DFT results

With r²SCAN+D3, we obtain for ordered Hg2Br0.75Cl0.25 (Cm, monoclinic) an average volume per atom of 27.7 Å³ per atom.
Calculations on LiCoGe (P63/mmc) (no spin) with DFT-r2SCAN yield a ΔE_f of -0.10 eV per atom.